DFT results

formula  space group  system  method  remark  result
substitutional nitrogen impurity (N_O) in amorphous In-Ga-Zn-O of composition In:Ga:Zn = 1:4:1  -  in place of an O atom that had two Ga neighbors at 1.83 and 1.87 Å and one In neighbor at 2.25 Å  DD-PBE0  a learned potential made the glass; not checked against measurements, and a related check on crystals missed; one site in one model  (+/-) thermodynamic transition level below the conduction band edge 1.73 eV; (+/-) thermodynamic transition level above the valence band edge 2.61 eV
HCl adsorbed on Si(100)-(2×1), with one H on each dimer atom  -  coverage 0.85 per nm², intact  RPBE-D3//r2SCAN+rVV10  not checked against measurements  adsorption energy E_ads (negative = exothermic) -0.16 eV
amorphous In-Ga oxide (In:Ga = 1:1)  -  O atom (bonded to 1 In and 2 Ga; to 2 In and 2 Ga without the defect; 2.22 Å from the defect) at interstitial H (charge -1; as a hydroxyl; nearest metals Ga at 2.4 Å, In at 2.6 Å, In at 2.7 Å, Ga at 2.8 Å and Ga at 2.9 Å)  HSE06 on r2SCAN geometries  such values missed their lab check; a learned potential made the glass; the structure isn't a minimum in HSE06; metals trap two of the electrons, and in HSE06 such forms are almost never as stable as charge +1; includes a lasting rearrangement of the glass  ¹⁷O quadrupole coupling C_Q (eQV_zz/h) -2.43 MHz
orthorhombic antipolar ZrO2 (space group No. 61, Pbca) containing strontium on 3.12% of its cation sites and charge-balancing oxygen vacancies on 1.56% of its O sites  -  epitaxially strained to the (001) plane of the polar phase at +1% biaxial strain, in its own lowest-energy orientation, single Zr31SrO63 SQS  HSE06 on r2SCAN+rVV10 geometries  not checked against measurements  energy relative to the polar orthorhombic Pca2_1 film -10.9 meV per formula unit
vacant O site at the 180° domain wall lying in the (100) plane of the polar o-phase (Pca2₁) of HfO2  -  wall without tetragonal-mode reversal or polar-layer shift, one q = +2 defect per 51 Å² of wall, located at (0.25, 0.75, 0.25) in the non-polar parent cell, 3-fold O site  HSE06 on r2SCAN+rVV10 geometries  not checked against measurements; the defect changes its form as the wall passes; a layer can be half reversed, so the wall's places are only nominal; the wall slides freely from some places; the fixed cell favours places midway through a step; the wall is held partway through a step, so it depends on the defects' spacing; uncorrected for its images' field, which can attract the wall  E_bind (defect–wall, positive when attractive) 0.523 eV
cleavage of the Ga–O bond by aqueous HF2⁻ in the GaF2(H2O)-OGa(OH)2(H2O) cluster model of Ga2O3  -  pathway with the entering group first bound to the metal, at 1 M etchant with 3 more explicit waters  LC-ωPBE-D3(BJ)/SMD//B3LYP-D4  this method missed its lab check; includes the metal's uptake of water; the metal may hold too few waters; forms with a further bridge, which can be much lower, were left out  Gibbs free energy of the product complex relative to the separated reactants at 25 °C -22.7 kJ mol⁻¹
clean (110) surface of molybdenum  -  MoOCl4 adsorbed on a full inhibitor layer of bis(dimethylamino)dimethylsilane (bound by SiMe2(NMe2)2 → SiC6H17N2* + ½ H2; 2.0 per nm²), cell footprint 1.54 nm²  r2SCAN+rVV10  not checked against measurements; the adsorbed precursor is ionized, so this holds only at about one per cell  E_ads of the molecule (negative = bound) -3.01 eV
gas-phase reaction SiCl3(OCH2CF3) → SiCl3 + OCH2CF3  -  -  a collision-limit estimate on CCSD(T)//PBE0-D3(BJ)  not checked against measurements  log10 of an upper bound on the high-pressure rate constant in s⁻¹ at 200 °C -34.8; log10 of an upper bound on the high-pressure rate constant in s⁻¹ at 300 °C -25.2; log10 of an upper bound on the high-pressure rate constant in s⁻¹ at 400 °C -18.5
gaseous Zn(Me-amd)2  -  name: bis(N,N'-dimethylacetamidinato)zinc  PBE0-D3(BJ)//ωB97X-D3(BJ)  not checked against measurements; the ion is at best metastable  adiabatic electron affinity (rearranged anion) -0.38 eV; vertical detachment energy of the rearranged anion 1.35 eV
La–Gd co-doped polar o-phase HfO2 (Pca2_1) with La on 3.12% and Gd on 3.12% of cation sites, compensated by vacancies on 1.56% of O sites  -  zero stress, single Hf30LaGdO63 SQS, homogeneous polarization switching via the tetragonal phase  DFT (LDA)  the same calculation in r2SCAN+rVV10 missed its lab check; the tetragonal structure is distorted; real films switch at far lower fields  intrinsic E_c from the steepest slope of the path (forward) 17.5 MV/cm; backward intrinsic coercive field (maximum-slope estimate from the switching path) 12.3 MV/cm
I_Mo defect 1.5 Å beneath the Si-terminated (110) surface of Mo3Si  -  structural relaxation displaces iodine from the site  BEEF-vdW on rescaled rev-vdW-DF2 geometries  the same calculation in rev-vdW-DF2 missed its lab check on pure metals; metastable, as the impurity lies lower away from the site  incorporation energy of I in place of Mo (I supplied by gaseous HI minus ½ H2, displaced atom going to crystalline Mo) 1.91 eV; energy of segregation from the corresponding site 4.1 Å deep to this site (negative if favorable) -3.40 eV
the reaction CH3CH2CH3* → CH3CH2CH2* + H* on Al-terminated γ-TiAl(110)  -  -  harmonic transition-state theory on r2SCAN+rVV10//rev-vdW-DF2  the same calculation in rev-vdW-DF2 missed its lab check on barriers; the slab's lower magnetic state isn't used  log10(k_f/s⁻¹) at 200 °C -2.5; log10(k_f/s⁻¹) at 300 °C 0.0; log10(k_f/s⁻¹) at 400 °C 1.8; common logarithm of the reaction probability per molecule striking the surface from the gas at 300 °C -13.0
substitutional defect Au_S in an unsupported 1T-SnS2 sheet one monolayer thick  -  -  hybrid DFT (HSE06)  such sites, shapes and spins missed their lab check  net magnetic moment from spin at q = -1 0.0 Bohr magnetons; minimum Au–Sn distance for defect charge -1 2.73 Å; q_Bader(Au), charge state -1 -0.40 e
Ga2O3 in the amorphous state  -  Ga atom (bonded to 5 O; 3.72 Å from the defect) at interstitial H (charge -1; as H on metal; nearest metals Ga at 1.6 Å, Ga at 2.1 Å, Ga at 2.8 Å, Ga at 2.8 Å and Ga at 3.5 Å)  DFT (r2SCAN)  such values missed their lab check; a learned potential made the glass; usually not the lowest form at this charge  C_Q (e²qQ/h) of ⁷¹Ga -8.6 MHz; EFG tensor asymmetry 0.79
copper  Fm-3m  free-standing 3.93 nm thick (100) film, at 300 K, for charge transport in the [011] direction in a slab of 22 atomic planes  PBEsol on rescaled r2SCAN geometries  not checked against measurements  Sharvin conductance per unit width 59.7 G₀/nm; ballistic conductance normalised to cross-sectional area 1.18 ×10¹⁵ S/m²; ballistic conductance per unit area relative to bulk 0.997; bulk-normalized conductivity (CRTA, same τ as bulk) 0.958
α-quartz silica  P3221  K interstitial defect (K_i), net spin moment: 0 μB for charge +1, 1 μB for charge 0  hybrid DFT (HSE06)  one charge is never the lowest (negative U); such energies were too low in their lab check  E_opt (vertical), electron photoionization to the conduction band from charge 0 3.73 eV; vertical emission energy for radiative hole capture at charge state 0 4.09 eV